At the PBEsol level, CoIrSi (P63/mmc, No. 194) shows a density of states within about 0.2 eV of the Fermi energy of 0.666 states/eV per atom.
At the PBEsol level, Ta2Al3 (Cmcm, No. 63) shows a density of states within about 0.2 eV of the Fermi energy of 0.586 states/eV per atom.